{"formula": "GeLaNNi (100)", "sg": "P4/nmm", "case": "5.7 Å film", "xc": "LDA", "theoretical band gap [eV]": 0.00}
{"formula": "CsCl-type FK (110)", "case": "9.0 Å film", "xc": "GGA-PBEsol", "theoretical band gap [eV]": 4.77, "experimental value": "bulk FK (rocksalt, Fm-3m): band gap = 10.7 eV"}
{"formula": "BNTi2 (001)", "sg": "Cmcm", "case": "6.0 Å film", "xc": "r²SCAN", "theoretical band gap [eV]": 0.00}
{"formula": "Sc3AuIn2", "sg": "P4/mmm", "case": "(110) surface, 9.4 Å film", "xc": "vdW-DF3-opt1", "theoretical band gap [eV]": 0.00}
{"formula": "MgRh4Se8", "sg": "F-43m", "xc": "GGA-PBEsol", "theoretical band gap [eV]": 0.00}
{"formula": "FeLa2RhSi4", "sg": "Pm", "xc": "GGA-PBEsol", "theoretical band gap [eV]": 0.00}
{"formula": "F6FrRh (11-20)", "sg": "R-3", "case": "12.0 Å film", "xc": "GGA-PBEsol", "theoretical band gap [eV]": 0.00}
{"formula": "CuHg2InSe4 (010)", "sg": "Cm", "case": "8.4 Å film", "xc": "HSE", "theoretical band gap [eV]": 1.46}